Computed values

monoclinic HfO$_{2}$, O interstitial, net magnetization 0 μB (q = +2), 1 μB (q = +1) by HISS (remark: a lower electronic state was found; such values missed their lab check) -> vertical emission energy if radiative (electron capture at charge +2) 0.59 eV
Si, H in an interstitial position paired with Ge at a substitutional site, overall spin moment 1 μB when the defect charge is 0, 0 μB when it is -1, metastable arrangement when it is 0 by r²SCAN (remark: one charge is never the lowest (negative U); such energies were too low in their lab check) -> vertical emission energy if radiative (electron capture at charge 0) 0.41 eV, vertical photoionization energy (electron release from charge -1) 0.64 eV, vertical emission energy if radiative (hole capture at charge -1) 0.14 eV, vertical photoionization energy (hole release from charge 0) 0.36 eV